{"compound": "sapphire (Al2O3)", "system": "Ga-on-Al substitution, defect charge q = 0, orientation-averaged", "method": "HSE06 (partly with r2SCAN force constants) + T-matrix and Boltzmann transport", "remark": "the same calculation in r2SCAN missed its lab check", "300 K lattice thermal conductivity at a defect density of 1E17 cm-3 [W/mK]": 37.3, "300 K lattice thermal conductivity at a defect density of 1E18 cm-3 [W/mK]": 37.3, "phonon thermal conductivity at 300 K and a defect density of 1 × 10¹⁹ cm⁻³ [W/mK]": 36.6, "κ_L at 300 K with 1 × 10²⁰ defects/cm³ [W/mK]": 32.1, "phononic thermal conductivity at 300 K with 1 × 10²¹ defects per cubic centimetre [W/mK]": 20.7}
{"compound": "uncovered (110) face of tungsten", "system": "C atom (bonded to H and 2 C, and to W of the surface) of intact adsorbed acetylacetone (enol), adsorbate coverage of 0.88 per nm²", "method": "r2SCAN on r2SCAN+rVV10 geometries", "Bader atomic charge q(C) in the electronic ground state [e]": -0.24, "QTAIM charge of C in the presence of the core hole, including the hole's charge [e]": -1.27, "extra electrons in the adsorbate's Bader volumes with the core hole relative to the ground state (overestimate of charge transfer)": 0.83}
{"compound": "Ti_Co defect 4.1 Å beneath the Al/Co-terminated (110) surface of CoAl", "method": "BEEF-vdW on rescaled rev-vdW-DF2 geometries", "remark": "the same calculation in rev-vdW-DF2 missed its lab check on pure metals", "incorporation energy of Ti in place of Co with respect to crystalline Ti and ferromagnetic crystalline Co [eV]": 1.64}
{"compound": "the reaction C2H5* + O* → C2H4* + OH* on Ni(111)", "method": "harmonic transition-state theory on rev-vdW-DF2", "remark": "this method missed its lab check on barriers", "log10(k_f/s⁻¹) at 200 °C, per site at unit coverages": 4.2, "log10(k_f/s⁻¹) at 300 °C, per site at unit coverages": 5.7, "log10(k_f/s⁻¹) at 400 °C, per site at unit coverages": 6.8, "300 °C reverse rate constant per site at unit coverages, log10(k/s⁻¹)": 4.5}
{"compound": "non-crystalline In–Ga–Zn oxide with [In]:[Ga]:[Zn] = 5:1:3", "system": "O atom (bonded to 2 In, 1 Ga and 1 Zn at 1.92 to 2.21 Å), quenched structure 4, no defects", "method": "HSE06 on r2SCAN geometries", "remark": "such values missed their lab check; a learned potential made the glass", "oxygen-17 quadrupolar coupling C_Q [MHz]": 1.60}
{"compound": "2×1-reconstructed clean Si(001) surface at +1.5% biaxial in-plane strain", "system": "reaction BH3(g) → BH2* + H* (dissociative adsorption) at the two atoms of one dimer (bare Si and bare Si), 2.44 nm² slab cell", "method": "r2SCAN+rVV10", "remark": "not checked against measurements", "adsorption energy of the reactant before it reacts (negative values mean binding) [eV]": -2.23, "E(product) − E(separated reactants) [eV]": -2.19}
{"compound": "cubic BP", "system": "Si-on-P substitution, defects of charge -1, ignoring scattering from mobile carriers", "method": "PBEsol (partly with r2SCAN force constants) + T-matrix and Boltzmann transport", "remark": "the same calculation in r2SCAN missed its lab check on dopants that give free carriers; the change in the bonds probably reaches beyond the atoms calculated", "300 K lattice thermal conductivity at a defect density of 1E17 cm-3 [W/mK]": 495, "300 K lattice thermal conductivity at a defect density of 1E18 cm-3 [W/mK]": 495, "phonon thermal conductivity at 300 K and a defect density of 1 × 10¹⁹ cm⁻³ [W/mK]": 491, "κ_L at 300 K with 1 × 10²⁰ defects/cm³ [W/mK]": 458, "phononic thermal conductivity at 300 K with 1 × 10²¹ defects per cubic centimetre [W/mK]": 329}
{"compound": "gas-phase ion-pair formation e⁻ + InMe(iBu) → InMe⁻ + iBu⁺ (rearranged) + e⁻", "method": "CCSD(T)//ωB97X-D3(BJ)", "remark": "not checked against measurements", "thermochemical threshold at 0 K [eV]": 7.38}
{"compound": "pair of neutral Cu and Cs atoms in vacuum", "system": "lowest unrestricted SCF solution located", "method": "scalar-relativistic r2SCAN", "spin-squared expectation value ⟨S²⟩ at 0.8 Å": 0.00, "spin-squared expectation value ⟨S²⟩ at 0.9 Å": 0.00, "spin-squared expectation value ⟨S²⟩ at 1 Å": 0.00, "spin-squared expectation value ⟨S²⟩ at 1.1 Å": 0.00, "spin-squared expectation value ⟨S²⟩ at 1.2 Å": 0.00, "spin-squared expectation value ⟨S²⟩ at 1.3 Å": 0.00}
{"compound": "zinc-blende AlP", "system": "Ti interstitial", "method": "HSE06", "remark": "a lower state may be missing; this method missed its lab check on levels", "PL FWHM (300 K, electron capture, initial charge +2) [eV]": 0.25}
{"compound": "gaseous Ta(O)Me2⁻", "system": "anion of: dimethyloxotantalum", "method": "ωB97M-V//ωB97X-D3(BJ)", "spin multiplicity of the ground state": 1}
{"compound": "SiO2/Si(001) interface (model 3)", "system": "Si dangling bond (backed by three Si, a model of the Pb1 centre) with added F near the interface, at a depth of 1.1 Å in the Si from interface 1", "method": "r2SCAN", "remark": "one site in one model; the site was built around H, so may be tight; a lower structure may be missing; not checked against measurements", "energy required to remove the F atom to a free neutral atom at fixed defect charge 0 [eV]": 5.50, "energy gained on binding a free fluorine atom when the Fermi level lies at the valence band maximum of silicon [eV]": 5.50, "energy gained on binding a free fluorine atom when the Fermi level lies at silicon mid-gap [eV]": 5.50, "BE relative to gas-phase atomic F (E_C − E_F = 0 in Si, positive = favorable binding) [eV]": 5.50}